Calculated properties

Within PBEsol, the band of the symmetric Ge-H stretch of GeH3 bonded to Ge (2 modes per cell) at the reacting site after the step Ge2H6(g) → GeH3* + GeH3* (at the two atoms of one dimer (bare Ge and bare Ge)) on Si (001) (2×1 phase, H-capped elsewhere) (2.4 nm² cell) (remark: not checked against measurements; the product may have lower forms) is found to have a surface-normal component of the infrared intensity per cell of 50 km/mol.
The band of the Si-N stretch of NH2 bonded to Si (mixed with the motion of the slab's own bonds; one mode per cell) at the reacting site before the step N-H* + SiH3(NiPr2) → N-SiH3* + HNiPr2 on β-Si₃N₄(0001) surface terminated with 6.0 NH₂ and 6.0 NH per nm² (1.5 nm² cell) was studied in rev-vdW-DF2 (remark: not checked against measurements), where its surface-normal component of the infrared intensity per cell equals 16 km/mol.
The band of the symmetric C-H stretch of CH3 bonded to N (3 modes per cell) at the reacting site after the step O-H* + Hf(NEtMe)4 → O-Hf(NEtMe)3* + HNEtMe on α-cristobalite SiO₂(101) slab bearing 4.9 single silanols (≡Si-OH) per square nanometer of surface (1.6 nm² cell) was studied in rev-vdW-DF2 (remark: not checked against measurements; the product may have lower forms), where its surface-normal component of the infrared intensity per cell equals 100 km/mol.
Within r2SCAN+rVV10, the band of the bend of OH bonded to two Al (the 2nd highest in wavenumber of 3 such; 2 modes per cell) at the reacting site after the step O-H* + MoF6 → O-MoF5* + HF on α-Al₂O₃(0001) (hydroxylated, bridging OH: 15.3 nm⁻²) (1.4 nm² cell) (remark: not checked against measurements; the product may have lower forms) is found to have a surface-normal component of the infrared intensity per cell of 13 km/mol.
The band of the Al-N stretch of NH2 bonded to Al (mixed with the motion of the slab's own bonds; one mode per cell) at the reacting site after the step N-H* + Hf(NEtMe)4 → N-Hf(NEtMe)3* + HNEtMe on AlN(101̄0) with NH₂ and H coadsorbed one per site on all first-layer Al and N atoms respectively (0.9 nm² cell) was studied in PBEsol (remark: not checked against measurements; the product may have lower forms; rough, from few k-points), where its integrated IR absorption intensity per cell, summed over both in-plane polarisations equals 12 km/mol.
The band of the O-H stretch of OH bonded to Hf (one mode per cell) at the reacting site before the step OH* + aniline → NHPh* + H2O on hydroxylated (1̄11) surface of monoclinic HfO₂ with 2.3 terminal OH/nm² and 2.3 bridging OH/nm² (1.3 nm² cell) was studied in PBEsol (remark: not checked against measurements), where its surface-normal component of the infrared intensity per cell equals 10 km/mol.
Within PBEsol, the band of the bend of GeH bonded to three Ge (6 modes per cell) at the reacting site after the step Si2H6(g) → Si2H5* + H* (at two bonded surface atoms (bare Ge and bare Ge)) on otherwise H-saturated Ge(110) surface (1.4 nm² cell) (remark: not checked against measurements; the product may have lower forms) is found to have a surface-normal component of the infrared intensity per cell of 2.5 km/mol.